First-principles data

When rhombohedral ZrNbC2 (space group No. 166) is calculated with DFT (r2SCAN), the cell parameter a is 3.241 Å, the length of lattice vector c is 15.94 Å, the ρ_calc is 7.153 g/cm3, the average nearest-neighbor distance ⟨d_NN⟩ is 2.277 Å and the minimum atomic pair distance r_min is 2.259 Å. When monoclinic ordered Hf0.5Zr0.5O2 (space group No. 14) is calculated with DFT-PBEsol, the cell parameter a is 5.816 Å, the b lattice parameter is 4.838 Å, the length of lattice vector c is 5.815 Å, the ρ_calc is 7.336 g/cm3, the average nearest-neighbor distance ⟨d_NN⟩ is 2.085 Å and the β (conventional cell) is 112.6 deg. When trigonal InGe2BiSe5 (space group No. 156) is calculated with rev-vdW-DF2, the cell parameter a is 4.009 Å and the length of lattice vector c is 16.48 Å. We ran DFT-PBE on monoclinic Fe2CoNi (space group No. 8) and found that its cell parameter a is 8.402 Å, its b lattice parameter is 2.506 Å, its length of lattice vector c is 4.380 Å, its ρ_calc is 8.373 g/cm3, its average nearest-neighbor distance ⟨d_NN⟩ is 2.483 Å and its β (conventional cell) is 99.42 deg. We ran DFT (LDA) on Te incorporated on the P sublattice (site 1 of 2) in trigonal In3P2Sb (space group No. 156) (1 out of 8) and found that its cell parameter a is 4.332 Å, its length of lattice vector c is 10.55 Å, its mean dopant-site bond length (CN = 4) is 2.870 Å and its change in average atomic volume is 3.502 %. When Zn substituting for In in CuPt-ordered InAlP2 (space group R3m) (1 in 7) is calculated with DFT-PBE, the cell parameter a is 4.006 Å, the length of lattice vector c is 19.86 Å, the mean dopant-site bond length (CN = 4) is 2.380 Å and the change in average atomic volume is -1.968 %. When orthorhombic LiCoMnO4 (space group No. 74) is calculated with DFT-PBE, the cell parameter a is 5.740 Å, the b lattice parameter is 5.762 Å and the length of lattice vector c is 8.018 Å. When tetragonal ordered Ge0.8Si0.2 (space group No. 119) is calculated with DFT (r2SCAN), the cell parameter a is 3.975 Å and the length of lattice vector c is 28.11 Å. We ran DFT-PBEsol on Ge substituting for Al in AlN (space group F-43m) (3.7% Ge) and found that its cell parameter a is 4.379 Å, its mean dopant-site bond length (CN = 4) is 1.884 Å and its change in average atomic volume is 0.092 %. We ran DFT-PBEsol on Bi incorporated on the Ge sublattice in tetragonal ScTaGe2Te2 (space group No. 99) (1 out of 8) and found that its cell parameter a is 3.871 Å, its length of lattice vector c is 8.331 Å, its mean dopant-site bond length (CN = 8) is 2.900 Å and its change in average atomic volume is 2.938 %. When MgCu4Sn (F-43m) is measured, a = 7.044 Å (cubic, ordered Cu2Mg (C15) type, X-ray diffraction). We ran DFT-PBE on C15b MgCu4Sn and found that its cell parameter a is 7.087 Å. When As substituting for Si (site 3 of 3) in CSi7 (space group R3) (1 in 28) is calculated with DFT-PBEsol, the cell parameter a is 8.803 Å, the length of lattice vector c is 5.640 Å, the average distance from the dopant atom to the nearest neighboring atom is 2.140 Å and the change in average atomic volume is 0.773 %. When Se incorporated on the Br sublattice in a sheet of Ca2CuO2Br2 (1 out of 8) is calculated with DFT-PBEsol, the cell parameter a is 3.825 Å, the vertical height h between the lowest and highest atoms is 5.964 Å, the mean dopant-site bond length (CN = 5) is 2.822 Å and the ΔA_atom/A_atom is 0.406 %. When trigonal HfZr2N3 (space group No. 164) is calculated with DFT-PBEsol, the cell parameter a is 3.203 Å, the length of lattice vector c is 7.867 Å, the ρ_calc is 9.573 g/cm3, the average nearest-neighbor distance ⟨d_NN⟩ is 2.251 Å and the minimum atomic pair distance r_min is 2.237 Å. When Ge substituting for Sb in Al2PSb (space group P-4m2) (1 in 8) is calculated with DFT-PBEsol, the cell parameter a is 4.058 Å, the length of lattice vector c is 5.877 Å, the mean dopant-site bond length (CN = 4) is 2.440 Å and the change in average atomic volume is -1.469 %. We ran DFT-PBEsol on Ba incorporated on the Sr sublattice in tetragonal SrZrB4C4 (space group No. 83) (1 out of 4) and found that its cell parameter a is 5.359 Å, its length of lattice vector c is 3.544 Å, its mean dopant-site bond length (CN = 16) is 2.784 Å and its change in average atomic volume is 1.829 %.